Zr$_3$CN$_2$ in P-3m1, trigonal; r2SCAN; ρ(300 K) for 8 nm × 8 nm wire (r2SCAN, SOC-corrected where applicable): 27.0 μΩ cm; Drude scattering time τ at room temperature: 6.14 fs; r2SCAN Ziman electron-phonon resistivity at 77 K, SOC-corrected where applicable: 1.19 μΩ cm; ħω_p (r²SCAN): 7.15 eV; relative increase in electron-phonon resistivity with temperature at room temperature in r²SCAN (spin-orbit correction included, if any): 0.449 % per K; ratio of worst-direction to best-direction resistivity in r2SCAN, after any SOC correction: 1.01